Simulation summary

Q: What does DFT-HSE06 give for Ni3In in P63/mmc (+1.5% biaxial strain in the (0001) plane)?
A: The magnetic moment is 0.42 μB per atom.

Q: What does rMS-RPBEl give for CuSO$_4$ in #82 (constrained to the AgSO$_4$ lattice) (remark: doubtful: it relaxed to a cell whose proportions differ from the given one's by over 8%)?
A: The magnetic moment is 0.17 μB per atom.

Task: estimate the DFT-HSE06 result for Ag2MnGaSe4 in Ama2.
Answer: magnetic moment 0.51 μB per atom

Task: estimate the r2SCAN+D3(BJ) result for C$_8$H$_{12}$Cl$_4$N$_4$O$_2$V$_2$ in #2.
Answer: magnetic moment 0.06 μB per atom